Calculated properties

BaNi2Si (Pmmn), (100) face, 10.0 Å thick layer | MACE-MPA-0 (machine-learned potential) | surface energy 0.97 J/m²